First-principles data

Crystal	Symmetry	Case	Functional	Remark	Result
oxygen interstitial close to the amorphous HfO2/amorphous Al2O3 interface	-	d = 0.9 Å from interface 2 into a-Al2O3, bonding: 2 O (q = +2), 2 Al + 2 Hf (q = -2)	TASK	one site in one model; includes a wider rearrangement of the stack; the defect moves or rebonds away from this site; not converged with the cell's size; the same calculation in HSE06 missed its lab check	effective correlation energy U_eff at charge state -1 -0.25 eV
clean iridium (111) surface	-	ordered monolayer of the phosphonic acid C11H23O3P (R-PO(OH)2 → RPO3H* + ½ H2, R = undec-10-enyl), molecules packed at 3.93 per nm², 1 to a cell	r2SCAN+rVV10 on rev-vdW-DF2 geometries	not checked against measurements	bare-surface work function Φ_0 5.63 eV
Al(CH3CH(CH2)CH3)2F* decomposition to Al(CH3CH(CH2)CH3)F* and CH3CH(CH2)CH3* on the Al-terminated (100) surface of NiAl	-	-	harmonic transition-state theory on RPBE//rev-vdW-DF2	the barrier may be far too high, as the top wasn't joined to the reactant; no saddle, as the path falls straight to the products	log10(k_f/s⁻¹) at 200 °C 10.3; log10(k_f/s⁻¹) at 300 °C 10.6; log10(k_f/s⁻¹) at 400 °C 10.9; log10(k_rev/s⁻¹) at 300 °C, per site at unit coverages 4.3; log10 of the reactive sticking probability at 300 °C -0.2
the gas-phase oxidative addition RhCl3 + H2O → RhH(OH)Cl3	-	-	ωB97X-D3(BJ)	a species has a lower, rearranged form	O–H distance in the product (broken bond) 2.45 Å; Mayer bond order of the broken O-H bond in the product 0.00; Rh–O internuclear separation for the product's new bond 1.88 Å; Rh–O Mayer bond order in the product (new bond) 1.07; Rh–H internuclear separation for the product's new bond 1.50 Å; Rh–H Mayer bond order in the product (new bond) 0.90
4H-SiC	P63mc	B on Si's site next to C on Si's site, 4H polytype, charge +1, on the Si site with 4 C at 1.88 to 1.89 Å, atom: C with 4 C at 1.50 to 1.86 Å, part of the defect	r2SCAN ΔSCF	such values missed their lab check	ΔE_B(C 1s) relative to the perfect-crystal C site average 3.99 eV; initial-state component of the C 1s XPS chemical shift, referenced to the mean of all carbon sites in the defect-free crystal 4.19 eV; final-state term of the C 1s CLS (referenced to the mean of all C sites in the defect-free bulk) -0.20 eV
Cp ligand loss from Hf(N(CH3)2)(Cp)* to give Hf(N(CH3)2)* and adsorbed Cp on Hf/N-terminated HfN(100)	-	-	harmonic transition-state theory on optB88-vdW//rev-vdW-DF2	the same calculation in rev-vdW-DF2 missed its lab check on barriers; close to its periodic image, so may depend on the cell's size	log10(k_f/s⁻¹) at 200 °C -5.7; log10(k_f/s⁻¹) at 300 °C -2.3; log10(k_f/s⁻¹) at 400 °C 0.0; log10(k_rev/s⁻¹) at 300 °C, per site at unit coverages 7.6
scandium trialuminide	Pm-3m	L1₂, (111) plane, [-1-12] shear direction, other stresses zero	DFT (r2SCAN)	-	bond length d of the most stretched Al–Al pair at a shear strain of 0% 2.887 Å; bond length d of the most stretched Al–Al pair at a shear strain of 1.4% 2.897 Å; bond length d of the most stretched Al–Al pair at a shear strain of 3.5% 2.914 Å; bond length d of the most stretched Al–Al pair at a shear strain of 7% 2.948 Å; bond length d of the most stretched Al–Al pair at a shear strain of 10.5% 2.990 Å; bond length d of the most stretched Al–Al pair at a shear strain of 14% 3.043 Å
BN	F-43m	Mn on B's site, net spin 3 μB at charge +1 and 4 μB at charge 0, in a metastable form at charge +1	HISS	from an extrapolated curve; such barriers missed their lab check, and real ones can be far lower	classical thermal barrier for hole capture from the 1D configuration-coordinate model, starting charge state 0 0.58 eV